When monoclinic Al1 As4 Ga2 Sc1 (space group Pc) (2 + 2 superlattice) is calculated with GGA-PBE (remark: doubtful), the direction-averaged hole mass m_h (harmonic mean) is 0.167 m₀.
When Pb2HfZrO6 (space group P4mm) (1 + 1 superlattice) is calculated with GGA-PBE, the direction-averaged hole mass m_h (harmonic mean) is 0.549 m₀.
When wurtzite MgO (space group P63mc) is calculated with PBEsol+D3(BJ), the direction-averaged hole mass m_h (harmonic mean) is 0.990 m₀.
When HgZnSiSe2S2 (space group C2) (1 + 1 superlattice) is calculated with PBE+D3(BJ)+U, the direction-averaged hole mass m_h (harmonic mean) is 0.360 m₀.
When rhombohedral Ga1 In1 N4 Sc1 Y1 (space group R-3m) (2 + 2 superlattice) is calculated with GGA-PBEsol, the direction-averaged hole mass m_h (harmonic mean) is 0.509 m₀.
When tetragonal O6 Sr2 Ti1 Zr1 (space group P4/mmm) (1 + 1 superlattice) is calculated with GGA-PBEsol (remark: doubtful), the direction-averaged hole mass m_h (harmonic mean) is 1.352 m₀.
When ZnGeAsP (space group P-4) (2 + 2 superlattice) is calculated with GGA-PBE, the direction-averaged hole mass m_h (harmonic mean) is 0.104 m₀.
We ran BLYP on rhombohedral LaAlO3 (space group R-3c) and found that its direction-averaged hole mass m_h (harmonic mean) is 1.671 m₀.